Computed values

r²SCAN+D3(BJ) predicts that SrAl2S4 (strontium thioaluminate) (space group I422, no. 97) (biaxial ε∥ = +1.6%, (110) plane) has a ΔE vs. the undeformed cell of 3.803 meV atom⁻¹ and a mean in-plane normal stress in the tension-positive convention of 1.611 GPa.

DFT-LDA gives AlSiP (space group R3m, no. 160) (+2.25% (11-20) biaxial strain, out-of-plane dimension fixed) a ΔE vs. the undeformed cell of 13.22 meV atom⁻¹ and a mean in-plane normal stress in the tension-positive convention of 4.435 GPa.

DFT (PBEsol) gives BaNiO3 (barium nickelate) (space group P63mc, no. 186) (biaxial ε∥ = +1%, (0001) plane) a ΔE vs. the undeformed cell of 1.692 meV atom⁻¹ and a mean in-plane normal stress in the tension-positive convention of 2.049 GPa.

r²SCAN+rVV10 predicts that Ba2Cu3AgO4 (space group C2/m, no. 12) (-2% [010] uniaxial strain) has a ΔE vs. the undeformed cell of 1.962 meV atom⁻¹ and a uniaxial stress (+ tensile, − compressive) of -1.913 GPa.

r²SCAN+rVV10 gives PbBrI (space group P21/m, no. 11) (biaxial ε∥ = -1%, (100) plane) a ΔE vs. the undeformed cell of 0.682 meV atom⁻¹ and a mean in-plane normal stress in the tension-positive convention of -0.278 GPa.

DFT (PBEsol) gives IrIn6 (space group P4/mmm, no. 123) (biaxial ε∥ = -2%, (001) plane) (remark: doubtful) a ΔE vs. the undeformed cell of 3.268 meV atom⁻¹.

DFT-LDA predicts that zinc-blende ZnO (-2.4% [110] uniaxial strain, lateral dimensions fixed) has a ΔE vs. the undeformed cell of 4.823 meV atom⁻¹ and a uniaxial stress (+ tensile, − compressive) of -5.603 GPa.

GFN1-xTB (tight binding) predicts that InN (space group F-43m) (-2.4% biaxial strain in the (001) plane) has a ΔE vs. the undeformed cell of 6.717 meV atom⁻¹ and a mean in-plane normal stress in the tension-positive convention of -2.597 GPa.